DFT results

HfSi₂O₆ (C2/c), temperature: 300, grain: 20 by Boltzmann equation in PET-MAD, on a structure that the potential relaxed and DFT didn't -> orientationally averaged lattice thermal conductivity κ_lat with grain-boundary scattering (d = 20 nm, T = 300 K, ML potential, BTE) 3.71 W/(m·K)
Y2O2(O2) (C2/m), temperature: 300, grain: 20 by Boltzmann equation in PET-MAD, on a structure that the potential relaxed and DFT didn't -> orientationally averaged lattice thermal conductivity κ_lat with grain-boundary scattering (d = 20 nm, T = 300 K, ML potential, BTE) 6.60 W/(m·K)
Al₂Ge₄O₁₀(O₂) (P1̄), temperature: 300, grain: 20 by Boltzmann equation in PET-OMAD, on a structure that the potential relaxed and DFT didn't -> orientationally averaged lattice thermal conductivity κ_lat with grain-boundary scattering (d = 20 nm, T = 300 K, ML potential, BTE) 4.03 W/(m·K)
GaAs (F-43m), temperature: 300, grain: 20 by Boltzmann equation in PET-MAD, on a structure that the potential relaxed and DFT didn't -> orientationally averaged lattice thermal conductivity κ_lat with grain-boundary scattering (d = 20 nm, T = 300 K, ML potential, BTE) 6.79 W/(m·K)
AlSiCN (Pmn2₁), temperature: 300, grain: 20 by Boltzmann equation in PET-MAD, on a structure that the potential relaxed and DFT didn't -> orientationally averaged lattice thermal conductivity κ_lat with grain-boundary scattering (d = 20 nm, T = 300 K, ML potential, BTE) 26.80 W/(m·K)
ZnGa₂Te₄ (I4̄), temperature: 300, grain: 20 by Boltzmann equation in PET-MAD, on a structure that the potential relaxed and DFT didn't -> orientationally averaged lattice thermal conductivity κ_lat with grain-boundary scattering (d = 20 nm, T = 300 K, ML potential, BTE) 1.45 W/(m·K)
GaN (P63mc), temperature: 300, grain: 20 by Boltzmann equation in PET-MAD, on a structure that the potential relaxed and DFT didn't -> orientationally averaged lattice thermal conductivity κ_lat with grain-boundary scattering (d = 20 nm, T = 300 K, ML potential, BTE) 21.05 W/(m·K)
Sc₄SnGe₂O₁₂ (P1̄), temperature: 300, grain: 20 by Boltzmann equation in PET-MAD, on a structure that the potential relaxed and DFT didn't -> orientationally averaged lattice thermal conductivity κ_lat with grain-boundary scattering (d = 20 nm, T = 300 K, ML potential, BTE) 2.23 W/(m·K)
ZnTe (F4̄3m), temperature: 300, grain: 20 by Boltzmann equation in PET-MAD, on a structure that the potential relaxed and DFT didn't -> orientationally averaged lattice thermal conductivity κ_lat with grain-boundary scattering (d = 20 nm, T = 300 K, ML potential, BTE) 3.26 W/(m·K)
AlSiSe3 (P-31m), temperature: 300, grain: 20 by Boltzmann equation in PET-MAD, on a structure that the potential relaxed and DFT didn't -> orientationally averaged lattice thermal conductivity κ_lat with grain-boundary scattering (d = 20 nm, T = 300 K, ML potential, BTE) 2.42 W/(m·K)